Ba3CoNb2O9 (P-3m1); HSE; optical dielectric constant: 4.59; refractive index: 2.14; birefringence: 0.021; R (below Eg): 0.132; electronic polarisability: 26.8 Å³ per formula unit
double perovskite Ca2CrSbO6; r²SCAN+U; average phonon frequency of the Ca atoms: 221 cm⁻¹; average phonon frequency of the Cr atoms: 309 cm⁻¹; average phonon frequency of the Sb atoms: 250 cm⁻¹; average phonon frequency of the O atoms: 436 cm⁻¹
tetragonal ordered CdGe0.5Si0.5P2 (I-4, tetragonal), hole transport; HSE06 with spin–orbit coupling; Seebeck coefficient (1e+18 cm⁻³ doping, 600 K): 609 uV/K; Seebeck coefficient (1e+19 cm⁻³ doping, 600 K): 415 uV/K; Seebeck coefficient (1e+20 cm⁻³ doping, 600 K): 243 uV/K; Seebeck coefficient (1e+21 cm⁻³ doping, 600 K): 113 uV/K
orthorhombic PdF4 (Fdd2, orthorhombic); r²SCAN with spin–orbit coupling (remark: The undoped crystal's own electrons and holes change the coefficient by 10 μV/K or more up to 10¹⁹ per cm³ at 900 K, and the second set's often at heavier doping and lower temperature too. Those values hang on the gap, and on giving electrons and holes the same relaxation time. r2SCAN usually makes a gap too narrow. HSE06 gives these bands a gap of 2.97 eV; The holes are so heavy that they may hop rather than move in bands, which the calculation assumes); 600 K conductivity-to-relaxation-time ratio (undoped): 5.5e-05 ×10¹⁸ per Ω m s; 900 K conductivity-to-relaxation-time ratio (undoped): 0.0051 ×10¹⁸ per Ω m s
fluorite CdF2; r²SCAN; mean on-site interatomic force constant (IFC) for Cd: 141 N/m; mean on-site interatomic force constant (IFC) for F: 91 N/m
monoclinic BaC2S2O6F6 (C2/c, monoclinic); r²SCAN+rVV10; phonon cut-off frequency ν_max: 1337 cm⁻¹; highest long-wavelength LO phonon frequency ωLO: 1337 cm⁻¹; mean phonon frequency: 507 cm⁻¹; Debye temperature from the mean phonon frequency: 972 K; widest gap in the phonon density of states: 244 cm⁻¹; vibrational energy at 0 K: 94.2 meV/atom
BaThBr6 (Pmma), electrons; HSE06 with spin–orbit coupling; maximum S²σ/τ at 300 K: 2.6 ×10¹⁰ W/(m K² s); maximum S²σ/τ at 600 K: 3.1 ×10¹⁰ W/(m K² s); maximum S²σ/τ at 900 K: 3.0 ×10¹⁰ W/(m K² s)
trigonal ZrCu2P2 (P-3m1, trigonal); r²SCAN; plasma energy ħω_p along a: 2.5 eV; ħω_p,c: 3.2 eV